Computed values

Ni₄MgO₈ (No. 166), (011̄2) surface plane by r2SCAN+U => surface energy 1.17 J/m²
TbB₂C₂ (No. 127), (101) surface plane by r²SCAN => surface energy 1.94 J/m²
SrCu3Si2 (P6/mmm), (11-21) surface by r²SCAN => surface energy 0.74 J/m²
LaTa3O9 (P21/m), (10-1) surface by r²SCAN => surface energy 0.52 J/m²
Nb4Pd5 (I4/mmm), (301) surface by r²SCAN => surface energy 1.91 J/m²
SrNaB₁₂ (No. 225), (111) surface plane by r²SCAN => surface energy 1.92 J/m²
Mo₂VO₆ (No. 136), (110) surface plane by r²SCAN => surface energy 0.92 J/m²
Sn₂Sr₅As₆ (No. 55), (010) surface plane by r2SCAN+rVV10 => surface energy 0.76 J/m²
CdAg₈ (No. 139), (110) surface plane by r²SCAN => surface energy 0.96 J/m²
Zr₅Si₃N (No. 193), (101̄1) surface plane by r²SCAN => surface energy 2.02 J/m²
Nb₂Hf₃B₆ (No. 65), (081) surface plane by r²SCAN => surface energy 3.01 J/m²
TaZr₂C (No. 166), (101̄1) surface plane by r²SCAN => surface energy 1.72 J/m²
anti-rutile Ti₂N, (210) surface plane by r²SCAN => surface energy 2.41 J/m²
wurtzite-stannite ZnCu₂GeTe₄, (120) surface plane by r²SCAN => surface energy 0.34 J/m²
SnCdCs₂Te₄ (No. 82), (100) surface plane by r²SCAN => surface energy 0.21 J/m²
B11 TiAg (P4/nmm), (001) surface by r²SCAN => surface energy 0.96 J/m²